At the r2SCAN+D3(BJ) level, LaLu3O4Bi4S8 in I4mm shows a hole effective mass m$_{h}$* harmonically averaged over directions of 0.340 m₀ and a mixing energy relative to LuOBiS$_{2}$ and LaOBiS$_{2}$ in the P4/nmm structure of 6.148 meV per atom.